DFT results

Compound	Symmetry	Method	Formation energy from the elements [eV atom⁻¹]
PtRb2Cl5	P4/mmm, #123	r2SCAN+rVV10	-1.56